Simulation summary

Calculations on the surface reaction (CH$_{3}$)$_{3}$CNH$_{2}$_ads → CH$_{3}$C(CH$_{2}$)(CH$_{3}$)NH$_{2}$_ads + H_ads on Rh(111) with 7.9 × 10¹⁴ cm⁻² of preadsorbed NH (1.01 nm² cell) with RPBE//rev-vdW-DF2 (remark: the layer rearranges into a higher form than its reference, and a lower one may exist) yield an E$_{TS}$ − E(gas-phase reactant) of 3.04 eV.
Calculations on HfO$_{2}$ in the tetragonal P42/nmc structure with Sc replacing 6.25% of the cations, charge-balanced by vacancies on 1.56% of the O sites (clamped to the polar phase's (001) plane at -1% biaxial strain, in its own lowest orientation, one quasi-random Hf30Sc2O63 cell) with GGA-PBEsol (remark: not checked against measurements) yield a mean optical dielectric constant of 5.16.
With PBEsol (partly with r2SCAN force constants) + T-matrix and Boltzmann transport, we obtain for a H interstitial defect in zinc-blende gallium monophosphide (charge +1, no free-carrier scattering, 1e20 defects/cm³, 300 K, relaxation-time approximation) (remark: the same calculation in r2SCAN missed its lab check on dopants that give free carriers; the defect's scattering is probably a little low; rough, as an atom is too loosely held to be harmonic) a ν at 50% cumulative κ$_{L}$ of 2.4 THz and a phonon MFP at 50% thermal conductivity accumulation of 110 nm.
With r2SCAN with semicore states, we obtain for an O atom (bonded to 3 Ga at 1.88 to 1.89 Å) in amorphous In-Ga mixed oxide with a molar In-to-Ga ratio of 1:2 (defect-free, quenched sample 1) (remark: such values missed their lab check; a learned potential made the glass) a ¹⁷O C_Q of 6.40 MHz.